Computed values

At the r2SCAN ΔSCF on r2SCAN+rVV10 geometries level, an O atom (bonded to P, and to Cu of the surface) of intact adsorbed BuPO3H2 on bare Cu(111) (coverage 0.67 per nm²) (remark: not checked against measurements) shows a core-level O 1s binding-energy shift (relative to O bonded to P in gaseous BuPO3H2, after adding the adsorbate-free surface's work function) of -0.52 eV, an initial-state part of the O 1s shift (relative to O bonded to P in gaseous BuPO3H2, after adding the adsorbate-free surface's work function) of 1.95 eV and a final-state (screening) part of the O 1s shift (relative to O bonded to P in gaseous BuPO3H2, after adding the adsorbate-free surface's work function) of -2.47 eV.
At the HSE06 ΔSCF on r2SCAN geometries level, P on Si's site next to interstitial H in HfSiO4 (I41/amd) (charge 0, atom: O with 1 P at 1.63 Å and 2 Hf at 2.12 to 2.17 Å, 1.6 Å from the defect) (remark: such values missed their lab check) shows an O 1s binding energy shift with respect to the pristine bulk of 0.13 eV.
At the LAK ΔSCF on r2SCAN geometries level, an O atom (of a hydroxyl; neighbours Ga at 1.94 Å (which has 4 O), Zn at 2.04 Å (4 O), Zn at 2.18 Å (2 O); H at 1.005 Å; 1.01 Å from the defect) at interstitial H (charge -1; as a hydroxyl; nearest metals Ga at 2.5 Å, Zn at 2.6 Å, Zn at 2.7 Å, Zn at 2.8 Å and Ga at 2.8 Å) in amorphous gallium-zinc oxide (1:2 Ga:Zn) (remark: a learned potential made the glass; metals trap two of the electrons, and in HSE06 such forms are almost never as stable as charge +1; without the cell's charged background, about 0.2 eV higher per unit of positive charge) shows a ΔE_B(O 1s) with respect to the pristine-film O average of 1.58 eV.
At the HSE06 ΔSCF level, an O atom (bonded to 2 Si at 1.62 to 1.64 Å with an angle of 136°; 2.7 Å from the defect's centre; 0.1 Å into the Si from the interface) at interstitial O (charge 0; 0.5 Å into the Si from the interface) in a stack of Si4O5N2 on Si(001) (remark: atoms' shifts narrowly missed their lab check; one small model of the interface) shows an O 1s binding energy shift with respect to the same atom without the defect of 0.25 eV.
According to RPBE ΔSCF on r2SCAN+rVV10 geometries, an O atom (in C12H9Co2O6; bonded to C; O-C 1.14 Å; one of 2 alike) of reacted dicobalt hexacarbonyl tert-butylacetylene (split into C12H9Co2O6 (on Pt) and H (on Pt)) on uncovered (111) face of platinum (at a coverage of 0.94/nm²) (remark: not checked against measurements; other products may be lower; a charge-transfer final state, so the main line may lie higher) has a ΔE_B(O 1s) + Φ(adsorbate-free surface), relative to gaseous Co2(CO)6(HC≡CtBu), O bonded to C of -1.35 eV.
At the HSE06 ΔSCF on r2SCAN geometries level, an O atom (of a hydroxyl; neighbours Ga at 1.96 Å (which has 5 O), Ga at 2.09 Å (5 O), In at 2.19 Å (6 O); H at 0.989 Å; 0.99 Å from the defect) at interstitial H (charge +1; as a hydroxyl; nearest metals Ga at 2.6 Å, Ga at 2.6 Å, In at 2.7 Å, Zn at 2.8 Å and Ga at 2.8 Å) in amorphous phase of In-Ga-Zn-O with 2:3:1 cation stoichiometry (remark: a learned potential made the glass; includes a lasting rearrangement of the glass; without the cell's charged background, about 0.2 eV higher per unit of positive charge) shows a ΔE_B(O 1s) with respect to the pristine-film O average of 1.24 eV.
According to LAK ΔSCF on r2SCAN geometries, an O atom (of a hydroxyl; neighbours Zn at 2.03 Å (which has 4 O), Zn at 2.12 Å (5 O), In at 2.14 Å (5 O); H at 0.995 Å; 1.0 Å from the defect) at interstitial H (charge +1; as a hydroxyl; nearest metals Zn at 2.4 Å, Zn at 2.4 Å, Zn at 2.4 Å, Zn at 2.6 Å and In at 2.7 Å) in amorphous phase of In-Ga-Zn-O with 1:1:4 cation stoichiometry (remark: a learned potential made the glass; includes a lasting rearrangement of the glass; without the cell's charged background, about 0.2 eV higher per unit of positive charge) has a ΔE_B(O 1s) with respect to the pristine-film O average of 1.09 eV.
According to PBEsol ΔSCF on HSE06 geometries, an O atom (bonded to 1 H at 0.97 Å, 1 Zn at 1.94 Å and 1 In at 2.15 Å; bonded to the added H; 1.8 Å into the amorphous InGaZnO4 from the interface) at Cu on Ga's site with added H (charge -1; 3.7 Å into the amorphous InGaZnO4 from the interface) in a stack of amorphous SiO2 on amorphous InGaZnO4 (model 2) (remark: atoms' shifts narrowly missed their lab check; one small model of the interface; includes a wider rearrangement of the stack; a lower structure may be missing) has an O 1s core-level shift with respect to the mean binding energy in the interior of a-InGaZnO4 without the defect of 1.21 eV, an initial-state contribution to the O 1s core-level shift relative to the mean line position inside defect-free amorphous InGaZnO4 of 0.58 eV and a screening contribution to the O 1s binding-energy shift with respect to the average inside the a-InGaZnO4 without the defect of 0.63 eV.
According to HSE06 ΔSCF, an O atom (bonded to 3 In at 2.07 to 2.15 Å; 2.4 Å from the defect's centre; 2.6 Å into the amorphous InGaZn4O7 from the interface) at an O vacancy (charge 0; 1.4 Å into the amorphous InGaZn4O7 from the interface) in a stack of amorphous Al2O3 on an amorphous InGaZn4O7 substrate (remark: atoms' shifts narrowly missed their lab check; one small model of the interface) has an O 1s binding energy shift with respect to the same atom without the defect of 0.12 eV.
At the r2SCAN ΔSCF level, an O atom (neighbours Ga at 1.84 Å (which has 4 O), Ga at 1.92 Å (4 O), Zn at 1.98 Å (3 O); 2.45 Å from the defect) at an O vacancy holding one H (charge +1; as H on metal; the missing O was bonded to 1 Ga and 3 Zn; nearest metals Zn at 1.9 Å, Zn at 1.9 Å, Ga at 2.0 Å, Zn at 2.4 Å and Zn at 3.7 Å) in amorphous Ga-Zn oxide (Ga:Zn = 1:1) (remark: not checked against measurements; a learned potential made the glass; without the cell's charged background, about 0.2 eV higher per unit of positive charge) shows a ΔE_B(O 1s) with respect to the pristine-film O average of 0.04 eV.
According to LAK ΔSCF on r2SCAN geometries, an O atom (neighbours In at 2.12 Å (which has 6 O), In at 2.14 Å (5 O), In at 2.17 Å (6 O), In at 2.29 Å (6 O)) in amorphous phase of In-Ga-Zn-O with 4:1:1 cation stoichiometry (defect-free, melt-quenched sample 5) (remark: not checked against measurements; a learned potential made the glass) has a ΔE_B(O 1s) with respect to the pristine-film O average of 0.13 eV.
According to PBEsol ΔSCF on HSE06 geometries, an O atom (bonded to 1 Ga at 1.80 Å, 1 In at 2.07 Å and 1 Zn at 2.16 Å; 4.2 Å from the defect's centre; 5.0 Å into the amorphous InGaZnO4 from the interface) at C on O's site with added H (charge +7; 2.8 Å into the amorphous InGaZnO4 from the interface) in a stack of amorphous Al2O3 on an amorphous InGaZnO4 substrate (remark: atoms' shifts narrowly missed their lab check; one small model of the interface; includes a wider rearrangement of the stack; an unsure alignment; atoms move off their sites) has an O 1s core-level shift with respect to the mean binding energy in the interior of a-InGaZnO4 without the defect of 0.55 eV, an initial-state contribution to the O 1s core-level shift relative to the mean line position inside defect-free amorphous InGaZnO4 of 0.52 eV and a screening contribution to the O 1s binding-energy shift with respect to the average inside the a-InGaZnO4 without the defect of 0.03 eV.
According to r2SCAN ΔSCF on HSE06 geometries, an O atom (bonded to 3 Zr at 2.04 to 2.23 Å; 2.0 Å from the defect's centre; 1.0 Å into the amorphous ZrO2 from the interface) at an O vacancy (charge +2; 1.8 Å into the amorphous ZrO2 from the interface) in a stack of amorphous ZrO2 on an amorphous Al2O3 substrate (remark: atoms' shifts narrowly missed their lab check; one small model of the interface; includes a wider rearrangement of the stack) has an O 1s binding energy shift with respect to the same atom without the defect of 0.70 eV.
According to r2SCAN ΔSCF, an O atom (neighbours Zn at 1.84 Å (which has 3 O), Zn at 1.89 Å (4 O), In at 2.02 Å (5 O); 3.56 Å from the defect) at an O vacancy (charge 0; the missing O was bonded to 1 In and 3 Zn; nearest metals Zn at 1.7 Å, In at 2.4 Å, Zn at 2.4 Å, Zn at 2.7 Å and Zn at 3.0 Å) in amorphous indium-zinc oxide (1:2 In:Zn) (remark: not checked against measurements; a learned potential made the glass) has a ΔE_B(O 1s) with respect to the pristine-film O average of 0.05 eV.
According to HSE06 ΔSCF on r2SCAN geometries, an O atom (neighbours Ga at 1.79 Å (which has 4 O), Ga at 1.88 Å (4 O), Ga at 1.98 Å (3 O); 3.05 Å from the defect) at an O vacancy holding one H (charge -1; as H on metal; the missing O was bonded to 3 Ga; nearest metals Ga at 1.5 Å, Ga at 1.7 Å, Ga at 2.1 Å, Zn at 3.6 Å and Ga at 3.6 Å) in amorphous Ga-Zn oxide (Ga:Zn = 2:1) (remark: not checked against measurements; a learned potential made the glass; metals trap two of the electrons; without the cell's charged background, about 0.2 eV higher per unit of positive charge) has a ΔE_B(O 1s) with respect to the pristine-film O average of -0.15 eV.
According to PBEsol ΔSCF on r2SCAN geometries, an O atom (bonded to 4 Hf at 2.11 to 2.37 Å; 3.7 Å from the defect's centre; 4.3 Å into the monoclinic HfO2(001) from the electrode's outer plane) at H on O's site (1.6 Å into the monoclinic HfO2(001) from the electrode's outer plane) in a stack of Ti3AlC(001)/m-HfO2(001)/Ti3AlC(001) stack (remark: atoms' shifts narrowly missed their lab check; one small model of the interface; the stack's own moments are left out; the shift's zero is unsure by a few tenths of an eV) has a ΔE_B(O 1s) with respect to the mean E_B 3 to 5.5 Å from the metal in monoclinic HfO2(001) without the defect of -0.01 eV, an O 1s binding energy shift due to initial-state effects, taking as reference the mean line 3 to 5.5 Å from the metal in the defect-free monoclinic HfO2(001) film of 0.08 eV and an O 1s ΔBE, final-state part (ref. mean line 3–5.5 Å from the metal in defect-free m-HfO2(001)) of -0.09 eV.
At the PBEsol ΔSCF on HSE06 geometries level, an O atom (bonded to 2 Si at 1.64 to 1.65 Å with an angle of 142°; 2.0 Å from the defect's centre; at the Si/SiO2 interface at the channel's upper face) at a Si dangling bond (backed by two Si and one O) with added F (charge 0; 0.2 Å into the amorphous SiO2 from the Si/SiO2 interface at the channel's upper face) in a stack of film of HfO2 on nitrided-SiO2/Si(001) (remark: atoms' shifts narrowly missed their lab check; one small model of the interface) shows an O 1s binding energy shift with respect to the average peak position within the amorphous SiO2 on top of the channel without the defect of -0.66 eV, an initial-state (ground-state) contribution to the O 1s CLS vs. the mean line in defect-free amorphous SiO2 on the upper face of the channel of 0.22 eV and a final-state part of the O 1s CLS referenced to the defect-free amorphous SiO2 mean line on the channel's upper face of -0.88 eV.
According to r2SCAN ΔSCF, an O atom (neighbours Ga at 1.91 Å (which has 5 O), In at 2.06 Å (6 O), In at 2.18 Å (6 O), In at 2.32 Å (6 O); 2.36 Å from the defect) at an O vacancy (charge +2; the missing O was bonded to 3 In and 1 Zn; nearest metals In at 2.3 Å, In at 2.3 Å, Zn at 2.5 Å, In at 2.5 Å and Ga at 3.4 Å) in amorphous phase of In-Ga-Zn-O with 3:2:1 cation stoichiometry (remark: not checked against measurements; a learned potential made the glass; includes a lasting rearrangement of the glass; without the cell's charged background, about 0.2 eV higher per unit of positive charge) has a ΔE_B(O 1s) with respect to the pristine-film O average of 0.09 eV.
According to PBEsol ΔSCF on HSE06 geometries, an O atom (bonded to 1 Si at 1.53 Å; 0.0 Å from the defect's centre; 5.4 Å into the amorphous SiO2 from the interface) at an O dangling bond (backed by one Si) (charge -1; 5.4 Å into the amorphous SiO2 from the interface) in a stack of SiO2 on Si(001) under 1.5% biaxial compression (remark: atoms' shifts narrowly missed their lab check; one small model of the interface) has an O 1s binding energy shift with respect to the same atom without the defect of -5.03 eV, an initial-state contribution to the O 1s core-level shift relative to the same atom without the defect of -4.11 eV and a final-state term of ΔE_B(O 1s) relative to the same atom in the defect-free model of -0.92 eV.
According to r2SCAN ΔSCF on HSE06 geometries, an O atom (bonded to 2 Al at 1.76 to 1.91 Å and 1 In at 2.11 Å; 0.9 Å into the amorphous Al2O3 from the interface) in a stack of amorphous Al2O3 on amorphous InGa3Zn2O8 (remark: atoms' shifts narrowly missed their lab check; one small model of the interface) has a ΔE_B(O 1s) referenced to the average line position inside the a-Al2O3 layer of -0.39 eV.
At the r2SCAN ΔSCF on HSE06 geometries level, an O atom (bonded to 1 Si at 1.63 Å and 2 Ga at 1.93 to 2.06 Å; 1.8 Å from the defect's centre; 0.6 Å into the amorphous SiO2 from the interface at the metal face (0001) of Al0.25Ga0.75N) at a Ga dangling bond (backed by three N) with added F (charge 0; at the interface at the metal face (0001) of Al0.25Ga0.75N) in a stack of SiO2 on the polar planes of Al0.25Ga0.75N (remark: atoms' shifts narrowly missed their lab check; one small model of the interface; the passivant doesn't stay bonded at the defect; the defect has rebonded away from its first site) shows an O 1s binding energy shift with respect to the same atom without the defect of 0.85 eV.
At the r2SCAN ΔSCF on HSE06 geometries level, an O atom (bonded to 3 Al at 1.74 to 1.85 Å; 4.5 Å from the defect's centre; 5.3 Å into the amorphous Al2O3 from the interface) at an O vacancy (charge 0; 3.7 Å into the amorphous Al2O3 from the interface) in a stack of amorphous Al2O3 on amorphous SiO2 (remark: atoms' shifts narrowly missed their lab check; one small model of the interface) shows an O 1s core-level shift with respect to the mean binding energy in the interior of a-Al2O3 without the defect of -0.17 eV.
At the LAK ΔSCF on r2SCAN geometries level, an O atom (neighbours Zn at 1.95 Å (which has 4 O), Ga at 2.02 Å (4 O), In at 2.18 Å (5 O), Zn at 2.23 Å (4 O); 2.81 Å from the defect) at an O vacancy holding one H (charge +1; as H on metal; the missing O was bonded to 1 Ga and 3 Zn; nearest metals Zn at 2.0 Å, Zn at 2.2 Å, Ga at 2.3 Å, Zn at 2.7 Å and Zn at 3.3 Å) in amorphous phase of In-Ga-Zn-O with 2:1:2 cation stoichiometry (remark: not checked against measurements; a learned potential made the glass; without the cell's charged background, about 0.2 eV higher per unit of positive charge) shows a ΔE_B(O 1s) with respect to the pristine-film O average of 0.77 eV.
At the LAK ΔSCF on r2SCAN geometries level, an O atom (of a hydroxyl; neighbours In at 2.15 Å (which has 5 O), In at 2.23 Å (5 O), In at 2.44 Å (6 O); H at 0.983 Å; 0.98 Å from the defect) at interstitial H (charge +1; as a hydroxyl; nearest metals In at 2.6 Å, In at 2.8 Å, In at 2.9 Å, In at 2.9 Å and In at 3.1 Å) in amorphous indium-zinc oxide (5:1 In:Zn) (remark: a learned potential made the glass; without the cell's charged background, about 0.2 eV higher per unit of positive charge) shows a ΔE_B(O 1s) with respect to the pristine-film O average of 1.92 eV.
According to HSE06 ΔSCF on r2SCAN geometries, the P_{Si} defect in ZrSiO4 (No. 141) (charge -1, atom: O with 1 P at 1.56 Å and 2 Zr at 2.22 to 2.26 Å, 1.6 Å from the defect) (remark: such values missed their lab check) has an O 1s binding energy shift with respect to the pristine bulk of 0.25 eV.
According to HSE06 ΔSCF on r2SCAN geometries, Ca_{Zr}-Nb_{Zr} in m-ZrO2 (charge -1, atom: O with 1 Nb at 1.85 Å, 1 Zr at 2.19 Å and 1 Ca at 2.28 Å, 1.9 Å from the defect) (remark: such values missed their lab check) has an O 1s XPS chemical shift vs. the equivalent site in the defect-free crystal of -0.06 eV and an O 1s XPS chemical shift vs. the mean of all oxygen sites in the defect-free crystal of -0.31 eV.
At the r2SCAN ΔSCF level, an O atom (neighbours Ga at 1.89 Å (which has 5 O), Zn at 1.99 Å (4 O), Zn at 1.99 Å (4 O), Zn at 2.00 Å (4 O)) in amorphous phase of In-Ga-Zn-O with 1:3:2 cation stoichiometry (defect-free, melt-quenched sample 8) (remark: not checked against measurements; a learned potential made the glass) shows a ΔE_B(O 1s) with respect to the pristine-film O average of -0.21 eV.
According to r2SCAN ΔSCF on r2SCAN+rVV10 geometries, an O atom (in a molecule with no bond to the surface; bonded to H and C; donating an H bond to O) of intact adsorbed EtCOOH on Si(100)(2×1) with 0.5 ML OH and 0.5 ML H paired on each dimer, with OH confined to one side of the row (at a coverage of 0.85/nm²) (remark: not checked against measurements; the surface is metastable, as it has a lower form; at best metastable, as a reacted form is lower) has a core-level O 1s binding-energy shift (relative to O bonded to H and C in gaseous EtCOOH) of -1.94 eV, an initial-state part of the O 1s shift (relative to O bonded to H and C in gaseous EtCOOH) of -0.18 eV and a final-state (screening) part of the O 1s shift (relative to O bonded to H and C in gaseous EtCOOH) of -1.76 eV.
According to r2SCAN ΔSCF, an O atom (bonded to 3 Al at 1.73 to 1.82 Å; 2.6 Å from the defect's centre; 3.7 Å into the amorphous Al2O3 from the electrode's outer plane) at N on O's site (2.1 Å into the amorphous Al2O3 from the electrode's outer plane) in a stack of non-crystalline Al2O3 confined between the (001) faces of two TiN electrodes (remark: atoms' shifts narrowly missed their lab check; one small model of the interface; the stack has a lower, rebuilt form) has an O 1s binding energy shift with respect to the same atom without the defect of -0.44 eV.
At the HSE06 ΔSCF level, an O atom (bonded to 2 Ga at 1.85 to 1.90 Å and 1 Al at 1.89 Å; 1.9 Å from the defect's centre; 0.1 Å into the amorphous Al2O3 from the interface) at a Ga dangling bond (backed by two As and one O) (charge +1; 1.1 Å into the GaAs from the interface) in a stack of Al2O3/Ga-terminated GaAs(001) (remark: atoms' shifts narrowly missed their lab check; one small model of the interface) shows an O 1s core-level shift with respect to the mean binding energy in the interior of a-Al2O3 without the defect of -0.38 eV.
According to PBEsol ΔSCF on r2SCAN+rVV10 geometries, an O atom (bonded to 3 Ti of the surface) of reacted acetylacetone (enol) (split into C5H7O (on Ti), O (on Ti) and H (on Ti)) on uncovered (0001) face of titanium (at a coverage of 0.84/nm²) (remark: not checked against measurements; other products may be lower) has a core-level O 1s binding-energy shift (relative to O bonded to C in gaseous Hacac, after adding the adsorbate-free surface's work function) of -2.42 eV.
According to r2SCAN ΔSCF, B on Be's site next to B on Be's site in wurtzite BeO (P63mc) (charge -2, atom: O with 1 B at 1.40 Å and 2 Be at 1.54 to 1.58 Å, 1.4 Å from the defect) (remark: such values missed their lab check) has an O 1s binding energy shift with respect to the pristine bulk of -2.10 eV, an initial-state O 1s binding-energy shift with respect to the pristine crystal of -2.01 eV and a core-hole screening component of the oxygen 1s XPS chemical shift vs. the defect-free crystal of -0.09 eV.